Computed values

- polar o-phase (Pca21) Hf0.5Zr0.5O2 (001) layer between two grounded Si-terminated CoSi2 (001) contacts, 8 cation planes thick, ordered alloy, fluorite-type CoSi2 strained to fit the film, abrupt single-domain model, polarization counted from cubic fluorite, with 1/2 O removed and 1/2 F added for each outermost cation at its top interface, polarized away from the top interface, at the interface that the polarization points toward: r²SCAN+rVV10 (remark: not checked against measurements; the electrode is strained by up to 5.1%) density of atomic contacts across the interface between film-side Zr and electrode-side Si 15.1 per nm², shortest Zr(film)–Si(electrode) distance 2.82 angstrom, mean interfacial bond length between film Zr and electrode Si 2.92 angstrom
- SiO2 on the polar faces of 4H-SiC, Si atom (bonded to 3 O at 1.61 to 1.65 Å and 1 Si at 2.41 Å; 1.3 Å from the defect's centre; 3.6 Å into the amorphous SiO2 from the interface at the Si face (0001) of 4H-SiC) at an O vacancy (charge 0; 2.7 Å into the amorphous SiO2 from the interface at the Si face (0001) of 4H-SiC) in a stack: r²SCAN ΔSCF on HSE06 geometries (remark: atoms' shifts narrowly missed their lab check; one small model of the interface; the frozen core made Si's shifts 12% too large in test molecules; includes this model's interface dipole) Si 2p XPS peak shift toward higher binding energy relative to the mean line inside defect-free 4H-SiC 1.49 eV
- β-Si3N4(0001) with 6.0 NH2 and 6.0 NH per nm², band of the bend of NH bonded to Hf and Si (one mode per cell) at the reacting site after the step N-Hf(NH2)(NEtMe)2* + NH3 → N-Hf(NH2)2(NEtMe)* + HNEtMe (earlier: Hf(NEtMe)4 binds at N-H and loses NEtMe as HNEtMe, then NH3 replaces the grafted group's NEtMe with NH2, releasing HNEtMe), 1.5 nm² cell: DFT (PBEsol) (remark: not checked against measurements; the product may have lower forms) IR band intensity per simulation cell (electric field along the surface normal) 98 km/mol
- bare Rh(111), band of the antisymmetric deformation of CH3 bonded to two Rh (the lower in wavenumber of 2 such; one mode per cell) at the reacting site before the step Me* + H* → CH4 (earlier: CH4 dissociates at a bond to H), 1.0 nm² cell: r²SCAN+rVV10 (remark: not checked against measurements) IR band intensity per simulation cell (electric field along the surface normal) 0.0 km/mol
- α-alumina, (Ge_Al–Va_O) defect complex, M_tot = 1 μ_B at q = +2, M_tot = 0 μ_B at q = +1: HISS (remark: one charge is never the lowest (negative U); such values missed their lab check) luminescence band width at 0 K for capture of an electron by the defect with charge +2 0.66 eV
- cassiterite (tin dioxide), Sc_Sn, minimum-energy configuration at every charge state: hybrid DFT (HSE06) (remark: not checked against measurements) E(1+/0) - E_VBM 0.32 eV, pressure coefficient of ε(+1/0) − E_V -7 meV/GPa, rate of change with pressure of E_C − E_T for the (+1/0) level 62 meV/GPa
- amorphous InGaZnO4 (cooled at 270 K/ps), Zn atom (with a share of the trapped electrons; neighbours O at 2.01, 2.02 and 2.26 Å; nearest metal Zn at 2.84 Å; 1.58 Å from the defect) at an O vacancy with one H 2.3 Å away (charge -1; as H on metal; the missing O was bonded to 2 In and 2 Zn; the metals nearest to the vacant site are Zn at 1.6 Å, In at 1.8 Å, Zn at 1.9 Å, In at 2.3 Å and Ga at 3.4 Å): DFT (r2SCAN) (remark: such values missed their lab check; a learned potential made the glass; it may ionize in a larger cell; metals trap two of the electrons, and in HSE06 such forms are almost never as stable as charge +1; the sign means little, as η is near 1) zinc-67 quadrupolar coupling C_Q -18.7 MHz, asymmetry parameter η of the electric field gradient tensor 0.94
- (-111)-oriented monoclinic HfO2 after surface hydroxylation (2.3 × 10¹⁴ terminal and 2.3 × 10¹⁴ bridging OH groups/cm²), N atom (in C6H17HfN3; bonded to 2 C and Hf, and to Hf of the surface; N-C 1.48 Å, N-Hf 2.18 Å, N-surface Hf 2.39 Å) of the adsorbed product of the step O-Hf(NMe2)3* + O → O-Hf(NMe2)2(NMeCH2)* + OH (earlier: Hf(NMe2)4 binds at O-H and loses NMe2 as HNMe2), coverage 0.76 × 10¹⁴ cm⁻²: r²SCAN+rVV10 (remark: the product may have lower forms) vertical distance above the highest heavy atom of the adsorbate-free surface 0.8 angstrom
- first intermediate in the aqueous cleavage of the Si-H bond of SiH2(NH2)-H (a cluster model of hydrogen-rich nitride or polysilazane) by HF, 3 further explicit waters, etchant at 1 mol/L, associative path; at this point: adduct: ωB97M-V/SMD//B3LYP-D4 Wiberg bond index of the Si–H bond to the leaving group 0.91, IAO charge on the central Si atom 1.01 e, IAO charge q(H) of the leaving atom -0.19 e, Si-F WBO (newly formed bond) 0.42
- zinc-blende Si0.5Ge0.5, Au_Si, ordered compound, not a random alloy, M_tot(q = -1) = 0 μB, M_tot(q = -2) = 1 μB: HISS (remark: the spin is unsure; the same atoms are lower as another defect; this method missed its lab check) E(1-/2-) - E_VBM 1.12 eV, E_CBM - E(1-/2-) 0.23 eV
- hydroxylated (0001) slab of hexagonal La2O3 (OH coverage: 10.0 nm⁻²), C atom (in C9H24HfN3; bonded to 2 H, N and C; one of 3 alike) of the adsorbed product of the step O-H* + Hf(NEtMe)4 → O-Hf(NEtMe)3* + HNEtMe, coverage 0.83 × 10¹⁴ cm⁻²: HSE06 ΔSCF on r²SCAN+rVV10 geometries (remark: its lab check passed, but had no case like this; one of several forms of this termination; the surface is metastable, as it has a lower form; the product may have lower forms; a little less sure, as it converged slowly) C 1s core-level binding energy (CLBE, from the surface's pre-adsorption vacuum level, aligned to one measured peak) 289.45 eV
- HfZrO4 (Pc), F on O's site next to La on Hf's site, polar orthorhombic phase, Hf and Zr in alternate (001) planes, charge -1, spin 1/2, on the O site with 1 Hf and 2 Zr at a mean 2.11 Å, about C1 symmetry, nucleus: Zr with 7 O at 2.07 to 2.21 Å, 3.31 Å from the atom with the most spin: DD-PBE0 on HSE06 geometries Voronoi atomic spin population ρ 0.096 electrons
- reaction Ti(N(CH3)2)3(Cp)* → Ti(N(CH3)2)2(Cp)* + N(CH3)2* on Si-terminated C54-TiSi2(111) precovered with 4.4 I per nm², 1.82 nm² surface supercell: rev-vdW-DF2 (remark: this method missed its lab check on clean surfaces' barriers; the layer rearranges into a higher form than its reference, and a lower one may exist; it binds differently on the clean surface) difference in gas-referenced transition-state energy between the covered and clean surfaces (covered − clean) 0.87 eV
- 4H-silicon carbide, (C_i–O_i) defect complex, 4H polytype, -2 charge state, C site with 4 Si neighbors at 1.88–1.90 Å: DFT (r2SCAN) atoms-in-molecules (AIM) charge of one silicon atom 3.3 Å from the defect's center 2.76 e, atoms-in-molecules (AIM) charge of one carbon atom 3.4 Å from the defect's center -2.76 e, atoms-in-molecules (AIM) charge of one silicon atom 4.0 Å from the defect's center 2.77 e
- wurtzite GaN (P63mc), Sc on Ga's site next to a vacancy of Ga, charge -3, atom: N with 2 Ga at 1.84 Å and 1 Sc at 1.93 Å, 1.9 Å from the defect: DFT (r2SCAN) ground-state q_Bader(N) -1.62 e, defect-induced change in the Bader charge on nitrogen -0.01 e
- C-type scandium oxide, Zr_Sc, at the Sc site with 6 O neighbors (average distance 2.12 Å), spin moment 0 μB in the +1 charge state and 1 μB in the 0 charge state: hybrid DFT (HSE06) (remark: one charge is never the lowest (negative U)) generalised configuration coordinate offset ΔQ between the +1 and 0 charge states 2.35 amu^½ Å, largest single-atom relaxation between charge states +1 and 0 0.16 angstrom
- wurtzite AlN alloyed with Sr and Sn at 8.33% and 8.33% of the cation sites, respectively, 0 GPa, one Al40Sr4Sn4N48 quasirandom supercell, spatially uniform +P to −P switching through P6_3/mmc: DFT (r2SCAN) (remark: the same calculation in r2SCAN+rVV10 missed its lab check; real films switch at far lower fields) intrinsic coercive field from max. dE/dP along the path, forward switching 34.4 MV/cm, theoretical intrinsic coercivity from the steepest slope of the polarization-reversal path, backward 33.2 MV/cm
- HfSe2 (P-3m1), cleavage on the (0001) plane, 1T polytype, cut between atomic planes 3.10 Å apart, with Se outermost on both sides: optB88-vdW on rescaled r²SCAN+rVV10 geometries (remark: not checked against measurements) relaxed W_sep (1×1 cell, total for the two surfaces) 0.332 J m⁻², sum of the unrelaxed surface energies of the two cleavage faces (γ_1 + γ_2) 0.332 J m⁻², ideal cleavage strength (rigid separation, estimated at the r2SCAN+rVV10 peak-stress opening) 1.45 GPa
- bare rutile GeO2(110), recoil ejection of Ge from the surface, kick along the outward normal to the Ge atom, which has 6 Ge-O bonds to the surface and lies 1.09 Å below the highest atom, 1.07 nm² cell at 0 K, one trajectory after a recoil of 9.053 eV: r²SCAN molecular dynamics (remark: may be off, as the trajectory didn't conserve energy well) θ of ejected GeO2 (from the normal, on clearing the surface) 0 deg, lateral kinetic energy of GeO2 as it clears the surface 0.00 eV, kinetic energy of the GeO2 group about its centre of mass as it comes free 0.20 eV, total kinetic energy of the slab atoms at the moment the GeO2 comes clear 0.88 eV, largest slab-atom displacement at the moment the ejected GeO2 comes clear 0.27 angstrom
- a-In-Ga-O (cation ratio In:Ga = 3:1), Ga atom (bonded to 6 O; 2.93 Å from the defect) at interstitial H (charge -1; as H on metal; nearest metals In at 1.8 Å, In at 2.3 Å, Ga at 2.4 Å, Ga at 2.6 Å and Ga at 2.9 Å): HSE06 on r²SCAN geometries (remark: such values missed their lab check; a learned potential made the glass; it may ionize in a larger cell; usually not the lowest form at this charge; the sign means little, as η is near 1) ⁷¹Ga quadrupole coupling constant (C_Q) -14.5 MHz
- CoSi2 (cobalt disilicide) (Fm-3m, No. 225), Sb impurity, element-rich limits at μ_i = μ_i(pure element) or where a vacancy formation energy reaches zero, other compounds neglected: RPBE on r²SCAN geometries (remark: not checked against measurements; a lower, disordered structure isn't counted; this route is in doubt) equilibrium activation energy for diffusion by the interstitial mechanism, relative to its most stable site (Co-rich limit) 4.61 eV, equilibrium activation energy for diffusion by the interstitial mechanism, relative to its most stable site (Si-rich limit) 3.99 eV
- free-standing (001) slab of polar orthorhombic (Pca21) ZrO2 with 3 cation layers, P along c, 1 F⁻ adsorbed on the P+ surface and 1 F substituting for O on the P− surface per 27 Å²: PBEsol on r²SCAN+rVV10 geometries (remark: not checked against measurements; the bare film is only metastable) per-pair energy of placing charges on the bare film's surfaces by reaction with HF and elimination of H2O (negative means energetically favourable) -3.708 eV
- amorphous Ga-Zn oxide (Ga:Zn = 1:1), O atom (bonded to 2 Ga and 2 Zn; 3.12 Å from the defect) at an O vacancy holding two H (charge 0; as two H on metals; the missing O was bonded to 1 Ga and 2 Zn; nearest metals Ga at 1.8 Å, Zn at 2.0 Å, Zn at 2.1 Å, Zn at 2.8 Å and Zn at 3.7 Å): LAK on r²SCAN geometries (remark: such values missed their lab check; a learned potential made the glass) nuclear quadrupole coupling constant C_Q of ¹⁷O -2.36 MHz
- surface obtained by adsorbing 5.1 HBr per nm² on the bare (111) face of bixbyite-structured In2O3, surface unit cell of 1.78 nm²: r²SCAN+rVV10 (remark: a rebuilt layer, which a real surface needn't reach) total number of ruptured back bonds in the cell 10